Computed values

[PET-OMat-S (machine-learned potential)] MoPt (Pmma): volume = 15 Å³/atom